Calculated properties

BCNa (No. 194), -3% biaxial strain in the (0001) plane; r2SCAN; lowest optical phonon at the zone centre (negative if imaginary): 164.4 cm⁻¹
GaInN7Sc5 (No. 160); r2SCAN; lowest optical phonon at the zone centre (negative if imaginary): 74.95 cm⁻¹; mean lattice thermal conductivity at 300 K: 8.298 W/(m K); lattice thermal conductivity across the c axis at 300 K: 9.689 W/(m K); mean lattice thermal conductivity at 300 K with a single isotope of each element: 8.317 W/(m K)
Hg3S4Se2Zn3 (No. 8); HSE06; lowest optical phonon at the zone centre (negative if imaginary): 27.67 cm⁻¹
A15 V3Ga (Pm-3n), +5.4% shear strain between [110] and [001]; r2SCAN; lowest optical phonon at the zone centre (negative if imaginary): 92.02 cm⁻¹
CoFe2 (No. 164), -3% biaxial strain in the (0001) plane; PBEsol; lowest optical phonon at the zone centre (negative if imaginary): 225.6 cm⁻¹
ScGeTe3 (P-31m); SevenNet-0+D3(BJ) (machine-learned potential); lowest optical phonon at the zone centre (negative if imaginary): 32.78 cm⁻¹
LaHg3Al (I4mm), -1% biaxial strain in the (001) plane; SevenNet-l3i5 (machine-learned potential); lowest optical phonon at the zone centre (negative if imaginary): 24.18 cm⁻¹
wolframite-type nickel(II) molybdate, +2% biaxial strain in the (010) plane; HSE06 (remark: not the ground state); lowest optical phonon at the zone centre (negative if imaginary): 87.40 cm⁻¹
Cd4HgSe5 (No. 82); HSE06; lowest optical phonon at the zone centre (negative if imaginary): 37.91 cm⁻¹
Mg2ZnCdTi2O8 (Imm2); HSE06; lowest optical phonon at the zone centre (negative if imaginary): 45.97 cm⁻¹
CuIO6Sr (No. 149); r2SCAN; lowest optical phonon at the zone centre (negative if imaginary): 124.0 cm⁻¹
CeFeGe3 (No. 107), +2% uniaxial strain along [001], other dimensions held; r2SCAN; lowest optical phonon at the zone centre (negative if imaginary): 94.28 cm⁻¹
Sn7S2Se2Te3 (R-3m); PET-OMat-S (machine-learned potential); lowest optical phonon at the zone centre (negative if imaginary): -50.98 cm⁻¹
15R-ZnS (R3m), +3.6% uniaxial strain along [11-20]; PBEsol; lowest optical phonon at the zone centre (negative if imaginary): 47.10 cm⁻¹; mean electronic relative permittivity: 6.059; long-wavelength refractive index (mean over directions): 2.462 [observed: unstrained ZnS (phase not stated): electronic permittivity 5.2 (optical dielectric constant), refractive index 2.356 (Ag-activated)]
AlB2GaP4 (No. 6), -2.4% biaxial strain in the (100) plane, other dimensions held; MACE-MPA-0 (machine-learned potential); lowest optical phonon at the zone centre (negative if imaginary): 56.12 cm⁻¹
In2AlGaAs2Sb2 (Pm); HSE06; lowest optical phonon at the zone centre (negative if imaginary): 46.86 cm⁻¹
InGa3AsSb3 (P3m1), on the lattice of InGa3PSb3; r2SCAN; lowest optical phonon at the zone centre (negative if imaginary): 30.68 cm⁻¹
AsK2O8PSr2 (No. 38); MACE-MPA-0 (machine-learned potential); lowest optical phonon at the zone centre (negative if imaginary): 50.48 cm⁻¹
nickel monogermanide (NiGe) (No. 129), -4.5% biaxial strain in the (110) plane; PBEsol; lowest optical phonon at the zone centre (negative if imaginary): 106.6 cm⁻¹
CuLa2LiO2Te2 (No. 115); MACE-MPA-0 (machine-learned potential); lowest optical phonon at the zone centre (negative if imaginary): 56.29 cm⁻¹
Hf3O (No. 167); BEEF-vdW; lowest optical phonon at the zone centre (negative if imaginary): 91.24 cm⁻¹
CuIn2 (R-3m); PBEsol; lowest optical phonon at the zone centre (negative if imaginary): 56.94 cm⁻¹
sphalerite-type cadmium(II) telluride, -1.6% uniaxial strain along [110]; LDA; lowest optical phonon at the zone centre (negative if imaginary): 151.1 cm⁻¹
AuCuPd2V6 (No. 38); r2SCAN; lowest optical phonon at the zone centre (negative if imaginary): 78.48 cm⁻¹